crystal & space group & case & method & remark & result \\
\hline
Ge3Sc & Cmcm & neutral germanium antisite on the scandium site (Ge_Sc), supercell of 32 atoms & DFT (PBEsol) & - & density of states within about 0.4 eV of the Fermi energy 0.367 states/eV per atom \\
GeRhSi2Sr & I4mm & arsenic incorporated on the silicon sublattice (As_Si), 1 out of 10 & r2SCAN+SOC & - & density of states within about 0.4 eV of the Fermi energy 0.335 states/eV per atom \\
Nb2SSe3 & P-6m2 & antimony incorporated on the niobium sublattice (Sb_Nb) (site 1 of 3), 1 out of 12 & DFT (LDA) & - & density of states within about 0.4 eV of the Fermi energy 0.686 states/eV per atom \\
Bi2In2Pd4SbSn & Cm & - & SOGGA & - & density of states within about 0.4 eV of the Fermi energy 0.384 states/eV per atom; enthalpy of mixing ΔH_mix from the C2/m end members InPd2SnBi and InPd2SbBi 0.049 meV/atom \\
Cu3Mg2Zn & P63/mmc & gold incorporated on the zinc sublattice (Au_Zn), 1 out of 6 & DFT (r2SCAN) & - & density of states within about 0.4 eV of the Fermi energy 0.341 states/eV per atom \\
NaCl-type SeY & - & sulfur incorporated on the selenium sublattice (S_Se), 1 out of 27 & DFT (LDA) & - & density of states within about 0.4 eV of the Fermi energy 0.461 states/eV per atom \\
L12 Ni3Fe & Pm-3m & Pd substituting for Fe, 1 in 8 & PBEsol+SOC & - & density of states within about 0.4 eV of the Fermi energy 0.970 states/eV per atom; total spin moment per cell 33.96 μ_B; largest local magnetic moment (spin contribution) 2.871 μ_B; maximum on-site orbital magnetic moment (absolute value) 0.056 μ_B \\
Ta7Mo & P4/mmm & - & DFT (r2SCAN) & - & density of states within about 0.4 eV of the Fermi energy 1.154 states/eV per atom \\
L10 CoPt & P4/mmm & Bi substituting for Pt, 1 in 16 & optPBE-vdW & - & density of states within about 0.4 eV of the Fermi energy 1.244 states/eV per atom; spin polarization near E_F -63.64 %; total spin moment per cell 34.88 μ_B; largest local magnetic moment (spin contribution) 1.893 μ_B \\
AlMgRu4Sc2 & P4/mmm & neutral scandium antisite on the magnesium site (Sc_Mg), supercell of 32 atoms & DFT (r2SCAN) & - & density of states within about 0.4 eV of the Fermi energy 0.900 states/eV per atom \\
Al & I4/mmm & substitutional beryllium (Be_Al), 1 out of 36 & DFT (r2SCAN) & - & density of states within about 0.4 eV of the Fermi energy 0.331 states/eV per atom \\
C4GaTi8 & C2/m & tantalum incorporated on the titanium sublattice (Ta_Ti) (site 2 of 2), 1 out of 16 & DFT (PBEsol) & doubtful: it relaxed to a cell whose proportions differ from the given one's by over 8% & density of states within about 0.4 eV of the Fermi energy 0.581 states/eV per atom \\